When InAlSn (Imm2) is calculated with r2SCAN, the net spin moment is 0.00 μ_B/atom.
We ran r²SCAN+rVV10 on Ni3GeS5 (R-3m) (remark: the magnetic order is undecided) and found that its net spin moment is 0.11 μ_B/atom.
We ran HSE06 on PdTi3O8 (P2/m) and found that its net spin moment is 0.00 μ_B/atom.
We ran r²SCAN+rVV10 on CaBi(PO4)Cl2 (C2) and found that its net spin moment is 0.00 μ_B/atom.
We ran r²SCAN+rVV10 on ZrNbMoS5 (P3) (remark: the magnetic order is undecided) and found that its net spin moment is 0.00 μ_B/atom.
When CuNi2O4 (P-1) is calculated with r²SCAN+U+rVV10, the net spin moment is 0.00 μ_B/atom.
When Ti15CrC13 (R3m) is calculated with PBEsol, the net spin moment is 0.02 μ_B/atom.
We ran r2SCAN on Ni2Pd6H (Fm-3m) and found that its net spin moment is 0.43 μ_B/atom.
When Cu2MoO6 (C2/m) is calculated with r²SCAN+rVV10 (remark: the magnetic order is undecided), the net spin moment is 0.00 μ_B/atom.
When Nb5N4 (I4/mmm) is calculated with r2SCAN, the net spin moment is 0.00 μ_B/atom.
When Mg2BeO3 (P-62m) is calculated with r2SCAN, the net spin moment is 0.00 μ_B/atom.
When KSrSb (P4/nmm) is calculated with r²SCAN+rVV10, the net spin moment is 0.00 μ_B/atom.
We ran r²SCAN+U on FeF5 (I41md) and found that its net spin moment is 0.00 μ_B/atom.
When Fe2In2Th4AsPO10 (P4mm) is calculated with r2SCAN, the net spin moment is 0.00 μ_B/atom.
We ran r2SCAN on ZrVFe4 (F-43m) and found that its net spin moment is 0.98 μ_B/atom.
We ran r2SCAN on Rb3AgO (Pm-3m) and found that its net spin moment is 0.00 μ_B/atom.
We ran r2SCAN on BaLa2SnTe2 (C2/c) and found that its net spin moment is 0.00 μ_B/atom.
We ran r2SCAN on rutile TiO2 (P42/mnm) and found that its net spin moment is 0.00 μ_B/atom.
When Ce3EuErN5 (P-1) is calculated with r2SCAN (remark: 4f moments left out; the magnetic order is undecided), the net spin moment is 0.84 μ_B/atom.
When GaTiSbO6 (Imm2) is calculated with r²SCAN+rVV10, the net spin moment is 0.00 μ_B/atom.
When Pd5As3 (Pm) is calculated with r²SCAN+rVV10, the net spin moment is 0.00 μ_B/atom.
We ran r2SCAN on Li5MgAl3TiF20 (Cmm2) and found that its net spin moment is 0.00 μ_B/atom.
We ran r²SCAN+U on Mo2O3 (Pbcn) and found that its net spin moment is 0.00 μ_B/atom.
When MnScThO5 (Pbam) is calculated with r²SCAN+U, the net spin moment is 0.00 μ_B/atom.